Calculations on a Cs substitutional on Sr in SrAgP (P6₃/mmc) (1 of 18 replaced) with r2SCAN+SOC (remark: doubtful) yield a substitution energy of 2.33 eV.